TiNbSi4 in F222
functional: PET-MAD-S 1.6 (machine-learned potential)
Hill shear modulus: 125.8 GPa
VRH Young's modulus: 293.8 GPa
Hill-averaged Poisson ratio: 0.168
polycrystalline longitudinal sound velocity: 7.994 km/s
aggregate shear-wave velocity V_S: 5.051 km/s
θ_D from the mean sound velocity: 683.2 K

HfZr3NbC3N2 in Imm2
functional: PET-MAD-S 1.6 (machine-learned potential)
Hill shear modulus: 157.5 GPa
VRH Young's modulus: 385.9 GPa
highest Γ-point phonon frequency of the simulation cell: 589.5 cm^-1
alloy formation enthalpy from the Imm2 parent compounds Hf4NbC3N2 and Zr4NbC3N2: -2.394 meV per atom
Hill-averaged Poisson ratio: 0.225
polycrystalline longitudinal sound velocity: 7.340 km/s

ordered Sn0.5Si0.5Se2 in P2_1/c
functional: MACE-MPA-0 (machine-learned potential)
Hill shear modulus: 15.88 GPa
VRH Young's modulus: 42.13 GPa
highest Γ-point phonon frequency of the simulation cell: 301.9 cm^-1
Hill-averaged Poisson ratio: 0.326
polycrystalline longitudinal sound velocity: 3.439 km/s
aggregate shear-wave velocity V_S: 1.746 km/s

ordered AlP0.8As0.2 in R3m
functional: PET-OMAD-S+D3(BJ) (machine-learned potential)
Hill shear modulus: 40.92 GPa
VRH Young's modulus: 105.6 GPa
elastic stiffness coefficient c11: 148.0 GPa
elastic stiffness coefficient c12: 57.34 GPa
elastic stiffness coefficient c13: 47.47 GPa
elastic stiffness coefficient c33: 156.7 GPa

Ag2NiSn in P4/nmm
functional: SevenNet-0 (machine-learned potential)
remark: doubtful: it relaxed to a cell whose proportions differ from the given one's by over 8%
Hill shear modulus: 12.63 GPa
VRH Young's modulus: 36.25 GPa
elastic stiffness coefficient c11: 120.2 GPa
elastic stiffness coefficient c12: 89.26 GPa
elastic stiffness coefficient c13: 83.03 GPa
elastic stiffness coefficient c33: 98.50 GPa

Cu3TaSeS3 in R3m
functional: PET-OMAD-S+D3(BJ) (machine-learned potential)
Hill shear modulus: 26.50 GPa
VRH Young's modulus: 66.97 GPa
highest Γ-point phonon frequency of the simulation cell: 404.1 cm^-1
alloy formation enthalpy from the P-43m parent compounds Cu3TaS4 and Cu3TaSe4: -3.661 meV per atom
Hill-averaged Poisson ratio: 0.264
polycrystalline longitudinal sound velocity: 3.741 km/s

HfZr2N4 in Imma
functional: PET-MAD-S 1.6 (machine-learned potential)
Hill shear modulus: 99.24 GPa
VRH Young's modulus: 259.0 GPa
highest Γ-point phonon frequency of the simulation cell: 808.0 cm^-1
alloy formation enthalpy from the Fd-3m parent compounds Hf3N4 and Zr3N4: -7.338 meV per atom
Hill-averaged Poisson ratio: 0.305
polycrystalline longitudinal sound velocity: 6.912 km/s

Ti3W3Al2C4 in P-3m1
functional: PET-OMat-S (machine-learned potential)
Hill shear modulus: 121.3 GPa
VRH Young's modulus: 299.0 GPa
elastic stiffness coefficient c11: 331.8 GPa
elastic stiffness coefficient c12: 97.17 GPa
elastic stiffness coefficient c13: 118.7 GPa
elastic stiffness coefficient c33: 344.0 GPa